Calculated properties

hybrid DFT (HSE06) gives monoclinic In2AlGaN3As in Cm, No. 8 (remark: doubtful: the cell and its end members may not have kept one structure) an energy of mixing from In2Ga2N3As and In2Al2N3As in the Cm structure of 2.206 meV/atom.